DFT results

Formula & System & Method & Remark & Upper limit of log10 k∞ (k∞ in s⁻¹) at 200 °C & Upper limit of log10 k∞ (k∞ in s⁻¹) at 300 °C & Upper limit of log10 k∞ (k∞ in s⁻¹) at 400 °C \\
\hline
gas-phase reaction ScCl3(AsH3) → ScCl3 + AsH3 & - & a collision-limit estimate on ωB97M-V//PBE0-D3(BJ) & not checked against measurements & 8.9 & 10.3 & 11.3 \\
gas-phase reaction BMe2 → BMe + Me & - & a collision-limit estimate on PBE0-D3(BJ) & not checked against measurements & -20.7 & -14.1 & -9.5 \\
gas-phase reaction Hf(MeCp)(OMe)3 → Hf(MeCp)(OMe)2 + OMe & - & a collision-limit estimate on CCSD(T)//PBE0-D3(BJ) & not checked against measurements & -33.1 & -23.9 & -17.4 \\
the gas-phase reaction Ir(MeCp)(CO)2 → Ir(CO)2 + MeCp & - & a collision-limit estimate on ωB97M(2)//PBE0-D3(BJ) & not checked against measurements; far from the other functionals; spin-orbit coupling is treated only roughly & -27.6 & -19.5 & -13.7 \\
the gas-phase reaction GaH3(AsH3) → GaH3 + AsH3 & - & a collision-limit estimate on CCSD(T)//PBE0-D3(BJ) & not checked against measurements & 11.9 & 12.6 & 13.0 \\
gas-phase reaction Ni(MeCp)2 → Ni(MeCp) + MeCp & - & a collision-limit estimate on r2SCAN-D4//PBE0-D3(BJ) & not checked against measurements & -20.7 & -13.6 & -8.6 \\
gas-phase reaction Sn(vinyl)Cl3 → SnCl3 + vinyl & - & a collision-limit estimate on ωB97M(2)//PBE0-D3(BJ) & not checked against measurements & -16.1 & -9.9 & -5.6 \\
the gas-phase reaction As(OH) → As + OH & - & a collision-limit estimate on CCSD(T)//PBE0-D3(BJ) & not checked against measurements & -17.9 & -12.1 & -8.0 \\
gas-phase reaction Zn(CF3)2 → Zn(CF3) + CF3 & - & a collision-limit estimate on PBE0-D3(BJ) & not checked against measurements & -11.1 & -5.8 & -2.1 \\
gas-phase reaction Si(nPr)Cl3 → SiCl3 + nPr & - & a collision-limit estimate on ωB97M-V//PBE0-D3(BJ) & not checked against measurements & -22.6 & -15.1 & -9.9 \\
gas-phase reaction Ta(NtBu)(OMe)3 → Ta(NtBu)(OMe)2 + OMe & - & a collision-limit estimate on CCSD(T)//PBE0-D3(BJ) & not checked against measurements & -31.9 & -22.7 & -16.2 \\
the gas-phase reaction Ru(C6H6)(C4H6) → Ru(C4H6) + C6H6 & C4H6: butadiene & a collision-limit estimate on PBE0-D3(BJ) & not checked against measurements & -13.7 & -8.1 & -4.1 \\